## CrFeCoSi in F-43m
OFR2 results
remark: doubtful: it includes the strain energy of another functional's geometry
formation enthalpy: -0.22 eV per atom

## vanadium tantalum niobium carbide (V3Ta2NbC6) in P-3m1, trigonal
HSE06 hybrid DFT results
remark: doubtful: it includes the strain energy of another functional's geometry
formation enthalpy: -0.60 eV per atom

## gallium germanide (GaGe5) in P-3m1, trigonal
DFT-LDA results
formation enthalpy: 0.27 eV per atom

## Ru4CuAl5 in P4/mmm
GGA-PBEsol results
formation enthalpy: -0.59 eV per atom

## Ni-Sn compound Ni2Sn3 in P6_3/mmc, hexagonal
DFT-LDA results
formation enthalpy: -0.26 eV per atom

## Y-Cu-Al compound Y2CuAl in P4/mmm, tetragonal
rSCAN results
formation enthalpy: -0.36 eV per atom

## In2AlPAs2 in P3m1, trigonal
HSE06 hybrid DFT results
remark: doubtful: it includes the strain energy of another functional's geometry
formation enthalpy: -0.43 eV per atom

## magnesium yttrium telluride (MgY2Te4) in R-3m, rhombohedral
r2SCAN+rVV10+SOC results
formation enthalpy: -1.43 eV per atom

## La2OCl in R-3m, rhombohedral
r2SCAN meta-GGA results
formation enthalpy: -2.43 eV per atom

## niobium vanadium carbide (NbV2C) in Cmcm, orthorhombic
PET-MAD-S 1.6 (machine-learned potential) results
formation enthalpy: -0.42 eV per atom

## LaHfIr2 in P4/mmm
RPA@r2SCAN results
formation enthalpy: -0.72 eV per atom

## yttrium hafnium tantalum oxide (YHfTaO6) in P4_2nm, tetragonal
GGA-PBEsol results
formation enthalpy: -3.34 eV per atom

## molybdenum phosphide (MoP4) in C2/m, monoclinic
r2SCAN meta-GGA results
formation enthalpy: -0.33 eV per atom

## calcium tin sulfide (Ca6SnS8) in Fm-3m, cubic
HSE06 hybrid DFT results
formation enthalpy: -1.95 eV per atom

## AcAg2BS4 in I222, orthorhombic
vdW-DF2 results
formation enthalpy: -1.00 eV per atom

## Mg-La-Zn compound Mg2LaZn2 in I4/mmm, tetragonal
vdW-DF2 results
formation enthalpy: -0.35 eV per atom